r²SCAN on HSE06 geometries predicts that the Al_Y defect in cubic yttrium oxide (Ia-3, #206) (charge +2, spin 1, on the Y site with 6 O at a mean 2.28 Å, about C2 symmetry, nucleus: O with 3 Y at 2.24 to 2.34 Å, with the most spin, mean of 2 alike) (remark: in a test radical the isotropic part was over 25% off the all-electron value) has an isotropic ¹⁷O hyperfine coupling a of -41.4 MHz and an axial ¹⁷O hyperfine coupling b (A∥ = a + 2b) of -53.8 MHz. LAK on r²SCAN geometries predicts that an O atom (bonded to 2 In and 1 Ga at 1.85 to 2.24 Å) in amorphous In-Ga mixed oxide with a molar In-to-Ga ratio of 1:2 (defect-free, quenched sample 4) (remark: such values missed their lab check; a learned potential made the glass; the sign means little, as η is near 1) has a quadrupole coupling C_Q of ¹⁷O of 3.22 MHz. HISS gives a vacant O site with H introduced at the defect near the boundary between SiO2 and (001)-oriented Si (0.3 Å into the Si from interface 1) (remark: one site in one model; shallow levels aren't counted; its depth differs with its charge) a stable charge with the Fermi level at the VBM of Si of 1 e and a stable charge with the Fermi level at the CBM of Si of -1 e. rev-vdW-DF2 predicts that the reaction SiH3N(CH3)2* → SiH2N(CH3)2* + H* on Si-terminated NiSi2(111) precovered with 7.8 CO per nm² (1.15 nm² cell) (remark: this method missed its lab check on clean surfaces' barriers; the surface itself rearranges; an adsorbed state may be short-lived; the layer has a lower arrangement that the search missed; the layer is metastable) has an activation barrier from the adsorbed reactant of 0.82 eV. BEEF-vdW on rescaled rev-vdW-DF2 geometries predicts that outward diffusion of Si at the Al-terminated γ-TiAl(110) surface (indices of the four-atom cell, 1.5 Si atoms/nm², from its most stable site 2.15 to 5 Å deep to that up to 2.15 Å deep) (remark: not checked against measurements; a whole plane shifted sideways, so it may depend on the slab's size; metastable, as a structure with a displaced host atom lies over 1 eV lower; the saddle leads to a state with a displaced host atom; not the effective barrier, as the route passes a lower minimum that would trap the atom) has an energy of the saddle point relative to the starting site (without zero-point energy) of 0.09 eV. LAK + Landauer transport predicts that the fcc Cu Σ13 (320)[001] symmetric tilt GB with Ta at the boundary (substituting for Cu, 1.45 solute atoms per nm²) (remark: the same calculation in r2SCAN missed its lab check on pure metals' clean boundaries; may not be converged) has a specific resistance added to the clean boundary's of 0.294 fΩ m², a specific resistance of 0.414 fΩ m², a mean electron reflection probability of 32.5 % and a Landauer conductance per area of 0.7848 ×10¹⁵ S/m². LAK on r²SCAN geometries predicts that an O atom (neighbours Ga at 1.86 Å (which has 5 O), In at 2.07 Å (4 O), In at 2.16 Å (5 O); 2.78 Å from the defect) at an O vacancy (charge 0; the missing O was bonded to 3 In and 1 Ga; nearest metals Ga at 1.6 Å, In at 2.1 Å, In at 2.3 Å, In at 2.6 Å and In at 3.2 Å) in amorphous In-Ga mixed oxide with a molar In-to-Ga ratio of 1:1 (remark: such values missed their lab check; a learned potential made the glass) has a quadrupole coupling C_Q of ¹⁷O of 4.58 MHz and a field-gradient asymmetry η of 0.87. r²SCAN ΔSCF on r²SCAN+rVV10 geometries gives a C atom (in C11H21O2; bonded to 4 C; one of 2 alike) of reacted 2,2,6,6-tetramethyl-3,5-heptanedione (enol) (turned into C11H21O2 (with H from the slab, on Si)) on hydrogen-passivated Si(100)-2×1 surface with a single H on every dimer atom (coverage 0.42 per nm²) (remark: not checked against measurements; other products may be lower) a core-level C 1s binding-energy shift (relative to C bonded to 4 C in gaseous Hthd, a mean over 2 such atoms) of -1.33 eV, an initial-state part of the C 1s shift (relative to C bonded to 4 C in gaseous Hthd, a mean over 2 such atoms) of -0.11 eV and a final-state (screening) part of the C 1s shift (relative to C bonded to 4 C in gaseous Hthd, a mean over 2 such atoms) of -1.22 eV. rev-vdW-DF2 gives the surface reaction HCOOH(ads) → HCOO(ads) + H(ads) on Ir(111) precovered with 1.9 ethylcyclopentadienyl groups per nm² (1.61 nm² cell) (remark: this method missed its lab check on clean surfaces' barriers) an activation barrier from the adsorbed reactant of 0.18 eV and a reverse activation barrier from the separately adsorbed products of 0.71 eV. r²SCAN+rVV10 gives a freestanding Ga2O3 membrane with (010) faces and 10 cation layers, taken from the β polymorph (C2/m) (indexed on a 12.2 × 3.0 × 5.8 Å cell, with 2 H2O taken up on each face per 69 Å² cell) (remark: not checked against measurements; sensitive to the arrangement of H) a change from the bulk in the spacing between cation layers 1 and 2 (counted from the face with the higher vacuum level) of 7.6 %, a change from the bulk in the spacing between cation layers 2 and 3 (counted from the face with the higher vacuum level) of -3.3 %, a change from the bulk in the spacing between cation layers 3 and 4 (counted from the face with the higher vacuum level) of 2.1 %, a change from the bulk in the spacing between cation layers 4 and 5 (counted from the face with the higher vacuum level) of -0.9 %, a change from the bulk in the spacing between cation layers 5 and 6 (counted from the face with the higher vacuum level) of -0.1 % and a change from the bulk in the spacing between cation layers 6 and 7 (counted from the face with the higher vacuum level) of 0.9 %. r²SCAN on HSE06 geometries predicts that Li_Zn-Al_Zn in InGaZnO4 (IGZO) (P2/m, #10) (Ga and Zn ordered in rows, charge +1, spin 1/2, about C1 symmetry) has a net spin on all the Al atoms of 0.00 electrons, a net spin on all the Ga atoms of -0.02 electrons, a net spin on all the In atoms of 0.00 electrons, a net spin on all the Li atoms of -0.01 electrons, a net spin on all the O atoms of 1.01 electrons and a net spin on all the Zn atoms of 0.01 electrons. r2SCAN meta-GGA predicts that an In atom (neighbours O at 2.05, 2.11, 2.18, 2.20, 2.26 and 2.58 Å; nearest metal Ga at 3.11 Å; 2.55 Å from the defect) at interstitial H (charge +1; as a hydroxyl; nearest metals In at 2.5 Å, In at 2.6 Å, Ga at 2.6 Å, In at 3.0 Å and In at 3.3 Å) in amorphous In-Ga mixed oxide with a molar In-to-Ga ratio of 2:1 (remark: such values missed their lab check, which had only other elements; a learned potential made the glass) has a quadrupole coupling C_Q of ¹¹⁵In of 126 MHz and a field-gradient asymmetry η of 0.58. TASK on r²SCAN geometries gives Pb-substituted 4H-SiC (P63mc, dopant concentration 7.6×10²⁰ cm⁻³, 1.56% of Si positions) (periodic array of neutral dopants, site beside 4 C (hexagonal), at the undoped r2SCAN lattice, site symmetry 3m, no spin-orbit coupling) (remark: not checked against measurements; another form is close in energy, and other methods may prefer it) a shift of the valence band edge on doping (aligned at the host's cores) of 0.031 eV, a spectral weight kept by the valence band edge of 90 %, a share of the valence band edge on Pb of 2.6 %, a shift of the conduction band edge on doping (aligned at the host's cores) of 0.019 eV, a spectral weight kept by the conduction band edge of 94 % and a share of the conduction band edge on Pb of 1.2 %. HSE06 hybrid DFT gives Li_Al-Ge_Al in AlN (aluminum nitride) (charge 0, spin 1/2, about Cs symmetry, nucleus: N with 4 Al at 1.89 to 1.90 Å, 2.88 Å from the atom with the most spin) a principal ¹⁴N hyperfine value (smallest in size) of 0.95 MHz, a principal ¹⁴N hyperfine value (middle in size) of 0.99 MHz, a principal ¹⁴N hyperfine value (largest in size) of 8.45 MHz and a core-polarization part of the isotropic ¹⁴N hyperfine coupling of -2.32 MHz. LAK on r²SCAN geometries predicts that an In atom (bonded to 6 O; 2.85 Å from the defect) at an O vacancy holding two H (charge +2; as one H on metal and a hydroxyl; the missing O was bonded to 3 In and 1 Ga; nearest metals In at 2.1 Å, In at 2.2 Å, Ga at 2.4 Å, In at 2.4 Å and Ga at 3.7 Å) in amorphous In-Ga-Zn oxide (In:Ga:Zn = 3:2:1) (remark: such values missed their lab check, which had only other elements; a learned potential made the glass) has a quadrupole coupling C_Q of ¹¹⁵In of 201 MHz. r²SCAN+rVV10 predicts that an unsupported 8-cation-layer HfO2 (-101) slab cleaved from the monoclinic P21/c phase (with 3 NH3 taken up on each face per 35 Å² cell) (remark: not checked against measurements; some molecules are loosely bound and turn easily; sensitive to the arrangement of H; the k-mesh can miss a band edge) has an ionisation energy (mean of both faces) of 4.62 eV and an electron affinity (mean of both faces) of 0.64 eV. optB88-vdW on rev-vdW-DF2 geometries predicts that an ordered monolayer of the silanetriol C11H27NO3Si (O-H* + R-Si(OH)3 → O-Si(OH)2R* + H2O, R = 11-aminoundecyl) on β-Si3N4(0001) with 6.0 OH and 6.0 NH per nm² (4 molecules per nm², 2 per cell) (remark: not checked against measurements; the silanes aren't cross-linked; the uncoated surface has a lower, rebuilt form) has a reaction energy per molecule (from the uncoated surface and the gas, negative if favourable) of -1.84 eV. rev-vdW-DF2//r²SCAN+rVV10 gives the removal of one surface atom as RuBr4(g) on ruthenium (10-10) surface, bare before adsorption, with 4.4 × 10¹⁴ Br atoms/cm² adsorbed (0.92 nm² cell) (remark: not checked against measurements; an upper bound; r2SCAN+rVV10's magnetism here may be an artefact) a removal energy (at the easiest site found, with any ligands taken from the surface) of 11.00 eV. DD-RSH-CAM predicts that the Ni_Ba defect in rhombohedral barium titanate (R3m, #160) has a distance from the Ni atom to its nearest neighbour, O (charge +2) of 1.85 Å, a displacement of the Ni atom from the lattice site (charge +2) of 1.17 Å, a distance from the Ni atom to its nearest neighbour, O (charge +1) of 1.83 Å, a displacement of the Ni atom from the lattice site (charge +1) of 1.43 Å, a distance from the Ni atom to its nearest neighbour, O (charge 0) of 1.97 Å and a displacement of the Ni atom from the lattice site (charge 0) of 1.21 Å. r²SCAN+rVV10 predicts that an unsupported 6-cation-layer Hf0.5Zr0.5O2 (001) slab cleaved from the monoclinic P21/c phase (Hf and Zr in alternate planes, 2×1 cell, bare, doped with 2 In for Hf and 1 O vacancy per 53 Å² cell, dopants in the second cation layer at the face with the lower vacuum level before doping) (remark: not checked against measurements; includes a lasting rearrangement of the host) has a mean effective coordination number of In of 5.35, a mean bond length of In of 2.149 Å, a mean Bader charge of In of 1.94 e, a shortest distance from In to In of 3.47 Å, a shortest distance from In to O vacancy of 1.82 Å and a mean change in the bond vectors far from the dopants of 0.07 Å. DFT (PBEsol) gives the band of the antisymmetric Mo-O stretch of O bonded to Mo (mixed with the Si-O stretch of O bonded to Mo and Si; one mode per cell) at the reacting site after the step O-H* + MoO2Cl2 → O-MoO2Cl* + HCl on 4H-SiC(0001), with one OH on each top Si atom (1.0 nm² cell) (remark: not checked against measurements; an idealized termination; the product may have lower forms) an infrared intensity (per cell, field normal to the surface) of 85 km/mol. PBEsol ΔSCF on r²SCAN+rVV10 geometries predicts that a surface O atom (bonded to Si, and to B of the adsorbate; 0.3 Å below the adsorbate-free surface's top heavy atom) beside the adsorbed product of the step O-H* + B(OEt)3 → O-B(OEt)2* + EtOH on OH-terminated α-cristobalite SiO2(101) bearing 4.9 single Si–OH groups per square nanometer (coverage 0.61 per nm²) (remark: its lab check passed, but had no case like this; the product may have lower forms) has a core-level O 1s binding energy (from the vacuum level of the adsorbate-free surface, calibrated to one measured line) of 538.03 eV and a core-level O 1s binding-energy shift (relative to the substrate's own line) of 0.09 eV. r2SCAN meta-GGA gives B_Si + H near the Si3N4/Si(001) interface (3.8 Å into the Si from interface 1) (remark: one site in one model; not checked against measurements) a binding energy (positive if bound) relative to interstitial H 8.5 Å into the Si (Fermi level at the VBM of Si) of 1.30 eV, a binding energy (positive if bound) relative to interstitial H 8.5 Å into the Si (Fermi level at mid-gap of Si) of 1.30 eV and a binding energy (positive if bound) relative to interstitial H 8.5 Å into the Si (Fermi level at the CBM of Si) of 1.02 eV. r²SCAN+rVV10 predicts that the reaction B-O + HCl → B-Cl + H-O of one molecule with one B-O bond in borosilicate glass with four B to 15 Si (modelled as Si30B8O72) (at one 1.37 Å bond picked for a low transition state, with the attacked B bonded to 3 O, and the leaving O to 1 B and 1 Si at an angle of 130° to the bond, in the product) (remark: the glass is a bond-switching model; the attacked bond doesn't fully break) has a Bader charge of the attacked B of 2.35 e, a Bader charge of the leaving O of -1.50 e, a Bader charge of the molecule's Cl of -0.73 e and a Bader charge of the transferred H of 0.69 e. HISS predicts that W_Zn with added H near the a-Al2O3/a-InGaZn4O7 interface (0.0 Å into the amorphous Al2O3 from interface 1) (remark: one site in one model; the passivant doesn't stay bonded at the defect; its depth differs with its charge; the same calculation in HSE06 missed its lab check) has a transition level above valence band of amorphous InGaZn4O7 (+5/+4) of 2.10 eV and a transition level above valence band of amorphous InGaZn4O7 (+4/+3) of 2.39 eV. ωB97M-V//ωB97X-D3(BJ) gives the gas-phase protolysis SiBr3NH2 + NH3 → SiBr2(NH2)2 + HBr (remark: this method missed its lab check on activation energies) an activation enthalpy at 298 K (from separated reactants, singlet path) of 12.9 kJ/mol. B3LYP-D4/C-PCM gives the intermediate in the aqueous oxidation of the Si-P bond of SiH2(OH)-PH2 (a cluster model of phosphorus-doped silicon) by peracetic acid with HF (3 further explicit waters, etchant at 1 mol/L, its parts already together, multistep oxidation; at this point: adduct) a Si-P distance (bond to the leaving group) of 2.274 Å. HSE06 hybrid DFT predicts that vanadium (V, which isn't a vacancy) on Zn's site in MgZn3Se4 (P-43m) (an ordered alloy) (remark: this method missed its lab check on levels) has a zero phonon line (hole capture at charge 0) of 1.42 eV, a relaxation energy (hole capture at charge 0) of 0.41 eV, a mean phonon energy (hole capture at charge 0) of 25 meV, a lower bound on the Huang Rhys factor (hole capture at charge 0) of 16.6, a classical barrier to nonradiative capture (hole capture at charge 0) of 0.62 eV and an emission peak if radiative (hole capture at charge 0) of 1.01 eV. LAK on r²SCAN geometries gives an O atom (bonded to 1 Ga and 3 Zn at 1.86 to 2.03 Å) in amorphous indium gallium zinc oxide with an atomic ratio of In:Ga:Zn = 1:3:6 (defect-free, quenched sample 6) (remark: such values missed their lab check; a learned potential made the glass) a quadrupole coupling C_Q of ¹⁷O of 2.76 MHz. DD-RSH-CAM predicts that the Ge_Ga defect in GaAlSb2 (P-4m2, #115) (an ordered alloy) (remark: this method missed its lab check) has a highest stable charge of 1 e and a lowest stable charge of 0.00 e. HSE06 on r²SCAN geometries predicts that an In atom (bonded to 6 O; 2.82 Å from the defect) at interstitial H (charge -1; as a hydroxyl; nearest metals Ga at 2.4 Å, Ga at 2.7 Å, In at 2.8 Å, In at 3.0 Å and Ga at 3.1 Å) in amorphous indium gallium zinc oxide with an atomic ratio of In:Ga:Zn = 1:4:1 (remark: such values missed their lab check, which had only other elements; a learned potential made the glass; metals trap two of the electrons, and in HSE06 such forms are almost never as stable as charge +1) has a quadrupole coupling C_Q of ¹¹⁵In of 319 MHz. DD-r²SCAN predicts that Mg_C-Al_C in cubic diamond (carbon) (in its lowest form at each charge) has a lowest principal value of the elastic dipole (positive if it expands the crystal) (charge -1, Fermi level at the valence band top) of 16.1 eV, a middle principal value of the elastic dipole (positive if it expands the crystal) (charge -1, Fermi level at the valence band top) of 64.7 eV and a highest principal value of the elastic dipole (positive if it expands the crystal) (charge -1, Fermi level at the valence band top) of 64.7 eV.